| Formula | Case | Functional | Calculated E$_g$ (direct) [eV] |
|---|---|---|---|
| layered lithium niobite | at 1.5 GPa | GW (G0W0@PBE) | 2.458 |